Compound; System; Functional; Remark; Defect segregation energy with respect to bulk MoSi₂ (negative = bound) [eV]
diffusion of the pair of substitutional B and a vacancy on Si sites along the coincidence interface of tetragonal MoSi2(110) with N-terminated TiN(111); matched at 4:9 surface cells, rotated by 0.1°, TiN strained by 0.9% and 0.6%; PBEsol; "the same calculation in r2SCAN missed its lab check; an idealized interface"; -1.60
diffusion of the pair of substitutional Sn and a vacancy on Si sites along the (211) twin boundary in C11b MoSi2; -; r2SCAN; "not checked against measurements; may be too low, as the bulk's cell is small"; -2.36